Q: What does r2SCAN meta-GGA give for the Sn_Al defect (next to 1 As and 3 P) in In2Al2P3As (P3m1) (1 out of 8)?
A: The lattice constant a is 4.087 Å, the lattice constant c is 13.34 Å, the mean distance from the doped site to its 4 nearest neighbours is 2.640 Å and the change in volume per atom is 1.844 %.

Q: What does DFT (PBEsol) give for a (001) surface slab of Ti2Co7 (film thickness ~12 Å)?
A: The lattice constant a is 4.385 Å, the lattice constant b is 8.113 Å, the mean distance to the nearest neighbour is 2.345 Å and the height between the outermost atoms is 9.790 Å.

Q: What does r2SCAN+D3(BJ) give for the Br_S defect (site 4 of 4) in Ta2NbWS8 (Pmm2) (1 out of 32)?
A: The lattice constant a is 3.290 Å, the lattice constant b is 12.31 Å, the lattice constant c is 5.710 Å, the mean distance from the doped site to its 3 nearest neighbours is 2.638 Å and the change in volume per atom is 0.709 %.

Task: estimate the r2SCAN meta-GGA result for Y2SiSe (I41/amd).
Answer: lattice constant a 5.810 Å, lattice constant c 11.71 Å, density 4.786 g/cm³, mean distance to the nearest neighbour 2.875 Å and shortest distance between two atoms 2.865 Å

Task: estimate the r2SCAN meta-GGA result for the F_O defect in Sr2FeTaO6 (Fm-3m) (1 out of 24) (remark: not the ground state).
Answer: lattice constant a 7.975 Å and change in volume per atom 0.789 %

Q: What does r2SCAN+D3(BJ) give for the Cd_In defect (site 2 of 3) in In3GaSe4 (R3m) (1 out of 12)?
A: The lattice constant a is 3.974 Å, the lattice constant c is 49.08 Å, the mean distance from the doped site to its 4 nearest neighbours is 2.657 Å and the change in volume per atom is -1.026 %.

Task: estimate the r2SCAN meta-GGA result for the Cd_Al defect in CaMgAl4 (F-43m) (25% Cd doping).
Answer: lattice constant a 7.954 Å, mean distance from the doped site to its 6 nearest neighbours 2.868 Å and change in volume per atom 5.001 %

Task: estimate the r2SCAN meta-GGA result for Mg2LaSi2 (I4/mmm).
Answer: lattice constant a 4.338 Å and lattice constant c 11.49 Å